Task: estimate the r2SCAN+rVV10 result for a neutral S atom on N's site in clean GaN(000-1)-2×2 with Ga adatoms (1.05 nm² cell) (remark: the polar slab has an unscreened field; the reference has a trapped carrier, so it depends on that one's depth).
Answer: mean length of the S atom's bonds to the host (in the top atomic layer (a site that bears an adatom)) 2.41 Å, mean length of the S atom's bonds to the host (in the top atomic layer (a threefold site)) 2.26 Å, mean length of the S atom's bonds to the host (in the third atomic layer) 2.34 Å and mean length of the S atom's bonds to the host (in the fifth atomic layer) 2.27 Å